Calculated properties

Sc$_2$Ni$_4$GaGe$_3$ (space group No. 115); r2SCAN+rVV10; DOS within ~0.4 eV of E$_F$ 0.573 states/eV per atom
dicopper tin trisulfide (Cu$_2$SnS$_3$), (010) thin film, thickness: approx. 11 Å, indexing: ordered cell, substitution: Te for outermost S; DFT (PBEsol); mean NN distance 2.293 Å; vertical distance between the top and bottom atoms 10.89 Å; first-neighbor distance from a substitutional site to the film's host atoms 2.496 Å
FeCoNi4 (space group Pmm2), neutral Ni-on-Fe antisite, 36-atom cell, from the pure elements; DFT (r2SCAN); formation energy E$_f$ 0.2 eV
trichromium dicarbide (Cr$_3$C$_2$) (space group No. 167), (0001) surface plane, 4.5 Å thick; DFT (r2SCAN) (remark: doubtful); DOS within ~0.2 eV of E$_F$ 0.704 states/eV per atom; spin polarization near the Fermi level -3.87 %; highest spin magnetic moment among all atomic sites 0.881 μB
Ge$_9$Si$_7$ (space group No. 25); optPBE-vdW; calculated width of the largest electronic gap close to E$_F$ 0.491 eV; calculated ε(lowest unoccupied) − ε(highest occupied) 0.491 eV
ScPdIn$_5$ (space group No. 123), Hf incorporated on the Sc sublattice, on 1 of 4 sublattice sites; r2SCAN+SOC; DOS within ~0.4 eV of E$_F$ 0.381 states/eV per atom
Ir$_2$Ni$_8$Zn(100) (space group No. 12), 12.2 Å thick; BEEF-vdW; net spin moment 0.5 μB per atom
Ta$_2$TiC$_2$Si (space group No. 107), neutral vacant Ta site (5-fold site), 30-atom simulation cell; HSE12s; DOS within ~0.4 eV of E$_F$ 0.281 states/eV per atom